Computed values

TiW3 [Fm-3m] was studied in the Boltzmann equation for a metal (r²SCAN, scaled by Ziman's formula, with PBEsol's spin-orbit correction), where its phonon contribution to the electrical resistivity at 77 K (Ziman formula) equals 1.07 micro-ohm cm. BiNbTi2 [P4/mmm] was studied in the Boltzmann equation for a metal (r²SCAN, scaled by Ziman's formula, with PBEsol's spin-orbit correction), where its phonon contribution to the electrical resistivity at 77 K (Ziman formula) equals 4.54 micro-ohm cm. Bi4Sc5Se [I4/mmm] was studied in the Boltzmann equation for a metal (r²SCAN, scaled by Ziman's formula, with PBEsol's spin-orbit correction), where its phonon contribution to the electrical resistivity at 77 K (Ziman formula) equals 15.96 micro-ohm cm. As2La3Te [P-3m1] was studied in the Boltzmann equation for a metal (r²SCAN, scaled by Ziman's formula, with PBEsol's spin-orbit correction), where its phonon contribution to the electrical resistivity at 77 K (Ziman formula) equals 4.44 micro-ohm cm. Y2Hf2N3 [C2/m] was studied in the Boltzmann equation for a metal (r²SCAN, scaled by Ziman's formula, with PBEsol's spin-orbit correction), where its phonon contribution to the electrical resistivity at 77 K (Ziman formula) equals 5.64 micro-ohm cm. Si2Te3 [P-31m] was studied in the Boltzmann equation for a metal (r²SCAN, scaled by Ziman's formula, with PBEsol's spin-orbit correction), where its phonon contribution to the electrical resistivity at 77 K (Ziman formula) equals 30.87 micro-ohm cm. Within the Boltzmann equation for a metal (r²SCAN, scaled by Ziman's formula, with PBEsol's spin-orbit correction), HfTi3N4 [Cmmm] is found to have a phonon contribution to the electrical resistivity at 77 K (Ziman formula) of 2.25 micro-ohm cm. Within the Boltzmann equation for a metal (r²SCAN, scaled by Ziman's formula, with PBEsol's spin-orbit correction), Ca4MgPb3 [I4/mcm] is found to have a phonon contribution to the electrical resistivity at 77 K (Ziman formula) of 24.96 micro-ohm cm. Hf4Al3 [P6/mmm] was studied in the Boltzmann equation for a metal (r²SCAN, scaled by Ziman's formula, with PBEsol's spin-orbit correction), where its phonon contribution to the electrical resistivity at 77 K (Ziman formula) equals 3.59 micro-ohm cm. Within the Boltzmann equation for a metal (r²SCAN, scaled by Ziman's formula, with PBEsol's spin-orbit correction), W2C [P-31m] is found to have a phonon contribution to the electrical resistivity at 77 K (Ziman formula) of 10.54 micro-ohm cm. Sc4GeTe3 [C2/m] (spin-orbit: if heavy) was studied in the Boltzmann equation for a metal (r²SCAN, scaled by Ziman's formula, with PBEsol's spin-orbit correction), where its phonon contribution to the electrical resistivity at 77 K (Ziman formula) equals 5.53 micro-ohm cm. Sb2Sc3Te [I4/mmm] was studied in the Boltzmann equation for a metal (r²SCAN, scaled by Ziman's formula, with PBEsol's spin-orbit correction), where its phonon contribution to the electrical resistivity at 77 K (Ziman formula) equals 3.36 micro-ohm cm. ScHf2N3 [P-3m1] was studied in the Boltzmann equation for a metal (r²SCAN, scaled by Ziman's formula, with PBEsol's spin-orbit correction), where its phonon contribution to the electrical resistivity at 77 K (Ziman formula) equals 1.57 micro-ohm cm. BHf2N [Cmcm] was studied in the Boltzmann equation for a metal (r²SCAN, scaled by Ziman's formula, with PBEsol's spin-orbit correction), where its phonon contribution to the electrical resistivity at 77 K (Ziman formula) equals 3.34 micro-ohm cm. Cu2GeSeTe2 [Imm2] was studied in the Boltzmann equation for a metal (r²SCAN, scaled by Ziman's formula, with PBEsol's spin-orbit correction), where its phonon contribution to the electrical resistivity at 77 K (Ziman formula) equals 15.77 micro-ohm cm. C4Ta2Ti3 [C2/m] (spin-orbit: if heavy) was studied in the Boltzmann equation for a metal (r²SCAN, scaled by Ziman's formula, with PBEsol's spin-orbit correction), where its phonon contribution to the electrical resistivity at 77 K (Ziman formula) equals 2.58 micro-ohm cm. Within the Boltzmann equation for a metal (r²SCAN, scaled by Ziman's formula, with PBEsol's spin-orbit correction), rock-salt HfN is found to have a phonon contribution to the electrical resistivity at 77 K (Ziman formula) of 2.36 micro-ohm cm. Within the Boltzmann equation for a metal (r²SCAN, scaled by Ziman's formula, with PBEsol's spin-orbit correction), Ta3Sb [Pm-3n] is found to have a phonon contribution to the electrical resistivity at 77 K (Ziman formula) of 17.23 micro-ohm cm.